Calculated properties

MgTi [Cmme, no. 67] by r2SCAN -> interband ε_2 at 0.5 eV 31, interband ε_2 at 0.75 eV 44, interband ε_2 at 1 eV 49, interband ε_2 at 1.25 eV 40, interband ε_2 at 1.5 eV 38, interband ε_2 at 2 eV 33
Sr2MgAu7 [P-4m2, no. 115] by r2SCAN -> interband ε_2 at 3 eV 6.4, interband ε_2 at 5 eV 5.4
Ti4PN2S [P-6m2, no. 187] by r2SCAN -> interband ε_2 at 3 eV 11, interband ε_2 at 5 eV 8.0
ScSn [I41/amd] by r2SCAN -> interband ε_2 at 0.5 eV 26, interband ε_2 at 0.75 eV 28, interband ε_2 at 1 eV 22, interband ε_2 at 1.25 eV 22, interband ε_2 at 1.5 eV 24, interband ε_2 at 2 eV 26
CaAu6In5 [C2/m, no. 12] by r2SCAN -> interband ε_2 at 3 eV 7.9, interband ε_2 at 5 eV 4.0
Zr5TaRh6 [C2/m, no. 12] by r2SCAN -> interband ε_2 at 3 eV 15, interband ε_2 at 5 eV 14
ScHfRu2 [P4/mmm, no. 123] by r2SCAN -> interband ε_2 at 0.5 eV 20, interband ε_2 at 0.75 eV 9.8, interband ε_2 at 1 eV 3.0, interband ε_2 at 1.25 eV 3.5, interband ε_2 at 1.5 eV 9.7, interband ε_2 at 2 eV 19
Nb2BC [Cmcm] by r2SCAN -> interband ε_2 at 3 eV 18, interband ε_2 at 5 eV 12
Y2MgAg5 [I4/mmm, no. 139] by r2SCAN -> interband ε_2 at 0.5 eV 56, interband ε_2 at 0.75 eV 56, interband ε_2 at 1 eV 32, interband ε_2 at 1.25 eV 19, interband ε_2 at 1.5 eV 15, interband ε_2 at 2 eV 11
CaIrSn [P4/nmm, no. 129] by r²SCAN+rVV10 -> interband ε_2 at 3 eV 12, interband ε_2 at 5 eV 7.1
Zr2Ni2Pd2InAl [P-4m2, no. 115] by r2SCAN -> interband ε_2 at 0.5 eV 60, interband ε_2 at 0.75 eV 48, interband ε_2 at 1 eV 29, interband ε_2 at 1.25 eV 15, interband ε_2 at 1.5 eV 10, interband ε_2 at 2 eV 14
Ca4GeAs [P4/mmm, no. 123] by r2SCAN -> interband ε_2 at 0.5 eV 0.40, interband ε_2 at 0.75 eV 0.14, interband ε_2 at 1 eV 0.11, interband ε_2 at 1.25 eV 0.09, interband ε_2 at 1.5 eV 1.7, interband ε_2 at 2 eV 4.2
CoNiPdPt [I-4m2, no. 119] by r2SCAN -> interband ε_2 at 3 eV 11, interband ε_2 at 5 eV 5.3
Ti2RhSi2 [P4/mbm, no. 127] by r2SCAN -> interband ε_2 at 3 eV 15, interband ε_2 at 5 eV 8.3
ScZr4N4 [I4/m, no. 87] by r2SCAN -> interband ε_2 at 3 eV 6.2, interband ε_2 at 5 eV 5.0
Pd3Cu2Au3 [Immm, no. 71] by r2SCAN -> interband ε_2 at 3 eV 10, interband ε_2 at 5 eV 5.1